Calculated properties

Task: estimate the r²SCAN+rVV10, harmonic result for Pt₇I₈Br₆ [Cmce].
Answer: lowest optical phonon at Γ (negative if imaginary) by r2SCAN 15 cm⁻¹, highest phonon at Γ without the LO shift by r2SCAN 201 cm⁻¹, lowest phonon among the waves that double the cell (negative if imaginary) by r2SCAN 10 cm⁻¹, most imaginary phonon (negative, or 0 if there is none) by r2SCAN 0 cm⁻¹, top of the phonon spectrum by r2SCAN 202 cm⁻¹ and mean phonon frequency by r2SCAN 118 cm⁻¹